{"compound": "Sc2MgAu", "space_group": "P4/mmm", "method": "r²SCAN", "Sc–Au nearest-neighbor distance [angstrom]": 2.98, "Sc–Mg nearest-neighbor distance [angstrom]": 2.98}